Computed values

- C7 Si2 Sn7 (space group P3m1, trigonal): DFT (r2SCAN) cell volume per atom 17.2 A^3/atom
- Ag3 Ru1 Sc4 (space group P4/mmm, tetragonal): DFT (r2SCAN) calculated Eg 0.00 eV
- cesium manganese chloride (space group Pm-3m, cubic), +3% equibiaxial strain in (001): DFT (PBEsol) theoretical density 3.749 g cm⁻³, average nearest-neighbor distance ⟨dNN⟩ 2.722 Å, smallest first-neighbour distance of chlorine 2.449 Å, maximum first-shell Cl–neighbour separation r_max 2.579 Å, strain perpendicular to the (001) plane -2.162 %; vs measured: unstrained CsMnCl3 (CsMnCl3 I (rhombohedral, 9-layer), R-3m): density 3.49 g/cm³ (X-ray density)
- Se6 Sn1 Zr2 (space group P-31m, trigonal): PET-OMat-S+D3(BJ) (machine-learned potential) single-crystal elastic constant C44 14.41 GPa, polycrystalline Poisson's ratio ν (Hill average) 0.261